DFT results

1. trigonal Al2WO6 (11-20) surface [P-31m], film 4.8 angstroms in thickness: PET-OMAD-S (machine-learned potential) surface energy 1.29 J/m²
2. Sc4SnBiN2 [P-6m2], (11-20) surface, 5.0 Å film: DFT (LDA) (remark: doubtful: it includes the strain energy of another functional's geometry) surface energy 1.56 J/m²